First-principles data

WCu8 (I4/mmm) / r2SCAN+rVV10 / average volume per atom: 12 A^3/atom
MgHgZnTe3 (Imm2), +3.6% shear strain between [010] and [001] / DD-r2SCANH / computed band gap: 1.5 eV
K3Na2AuO2Te (P-4m2), +2% biaxial strain in the (001) plane / DFT (LDA) / orientationally averaged effective hole mass (harmonic average): 1.272 mₑ / E(ε) − E(0): 3.802 meV/atom / avg. in-plane stress (+ = tension): 1.171 GPa
ordered Ba0.75Ca0.25S (Pm-3m) / DFT-PBEsol / E − E(P4/mmm ordering): 16.25 meV/atom